Computed values

Within PBEsol, As2 Ga6 In1 Sb5 (R3m) is found to have a V/N of 27.7 Å³/atom.

As2 Hf1 Si2 Zr1 (P4mm) was studied in PET-OMAD-S (machine-learned potential), where its V/N equals 17.5 Å³/atom.

Al5 In1 P6 (C222) (-0.75% biaxial strain in the (001) plane) was studied in PET-MAD-S 1.6+D3(BJ) (machine-learned potential), where its V/N equals 20.9 Å³/atom.

Within PBEsol, Ag2 Co1 Cu3 (P3m1) is found to have a V/N of 13.2 Å³/atom.